Calculated properties

We ran DD-r²SCANH on Fr6Se2IBr (P-6m2) (+1% biaxial strain in the (0001) plane) and found that its theoretical bandgap energy is 3.2 eV.
We ran evGW@r²SCAN on ZrSe2I2 (C2/m) (+1% biaxial strain in the (001) plane) and found that its theoretical bandgap energy is 2.6 eV.
We ran r²SCAN+rVV10+SOC on BaSrPb2Br8 (P-1, no. 2) and found that its theoretical bandgap energy is 2.8 eV.
We ran PBEsol+SOC on Ba3CaN2O (P4/mmm, no. 123) and found that its theoretical bandgap energy is 0.0 eV.